compound  space group  case  theory  remark  net magnetization [μ_B/atom]
Fe3Pt12Al  P4/mmm, tetragonal  +2.25% (001) biaxial strain  HISS  -  0.48
CrTa2Se4  C2/m  on the lattice of HfTa2Se4  BEEF-vdW  -  0.54
C6H6Cl6FeO9Ru2  P-1, triclinic  at 1.5 GPa  hybrid DFT (HSE06)  -  0.13
MnAuNiAl  Pmmm, orthorhombic  -  rMS-RPBEl  not the ground state  1.01
cubic Laves phase uranium dialuminide  -  +2% uniaxial deformation along [001]  DFT-PBEsol  -  0.79
CeRuAsO  P4/nmm  -  hybrid DFT (HSE06)  -  0.24
Ni9AuBi2  P4/mmm, tetragonal  at the lattice parameters of Ni9AuSn2  DFT-PBEsol  -  0.05
Mg2LaSmCu4  P-6m2, hexagonal  -  optB88-vdW+U  -  0.76
Co3Ni  P-6m2, hexagonal  -  DFT (LDA)  -  1.30
Co7AgCuSn3  Imm2, orthorhombic  -  DFT (r2SCAN)  -  0.93
Mn2IrRu2PtAl2  P-4m2, tetragonal  -  DFT (LDA)  -  0.88
MnCu4S5  I-4, tetragonal  +2% biaxial strain in (001), no Poisson relaxation  hybrid DFT (HSE06)  -  0.10
MnFe2Ge3  Cmmm, orthorhombic  -  PBEsol+SOC  -  0.81
Mn3Co2PtNi2  Fmm2, orthorhombic  -  DFT (r2SCAN)  doubtful: it relaxed to a cell whose proportions differ from the given one's by over 8%  0.00
NiAs-type chromous sulfide  -  at the lattice parameters of TiS  hybrid DFT (HSE06)  -  1.95
VPt4SSe9  P3m1, trigonal  -  optB88-vdW  -  0.09
UPd5Al2  I4/mmm, tetragonal  +2.25% (110) biaxial strain  hybrid DFT (HSE06)  -  0.26
CsTmS2  P63/mmc  -  PBEsol+SOC  -  0.44
Fe5Zn4Si  P4/mmm, tetragonal  -  DFT (r2SCAN)  -  1.01
Co5In2Ni  R3m  -  HISS  doubtful: the cells may be in different spin or electronic states, so their differences needn't come from the stated change  1.37
MgMnZn2N  P4/mmm  on the lattice of MgMnNi2N  DFT (LDA)  -  0.22
CoTiO3  R-3  -  DFT (r2SCAN)  not the ground state  0.00
Cr2OSBr2  Pmmn, orthorhombic  -  DFT (LDA)  -  1.00
Ti4WMn5  P4/mmm, tetragonal  -  rev-vdW-DF2+SOC  -  0.10
Co3N  P6322  -0.8% biaxial strain in the (10-10) plane  DFT-PBEsol  -  0.61
Mo2VSe2Te4  P3m1, trigonal  +2% (0001) biaxial strain  r2SCAN+rVV10  -  0.13
FeAg3F7  Cmmm, orthorhombic  -  WC  -  0.36
MnFe2SiGe  Pmm2, orthorhombic  -  DFT-PBEsol  -  0.94
MnTeS2  R-3m, rhombohedral  -  DFT-PBEsol  -  0.51
FeIr2Zn  P4/mmm, tetragonal  +3% (001) biaxial strain  r2SCAN+SOC  -  0.00
TiPd2Co  P4/mmm  -  DFT-PBEsol  -  0.19
SrPdFeAs2  F222, orthorhombic  +1.6% uniaxial deformation along [001]  DFT-PBEsol  -  0.00